pre-reactive complex for gas-phase ligand exchange between SiH3OCH3 and BH3 to form SiH4 and BH2OCH3, total electron spin 0 / r²SCAN-D4//ωB97X-D3(BJ) (remark: not checked against measurements) / ΔH_298 with respect to the isolated reactants -73.8 kJ mol⁻¹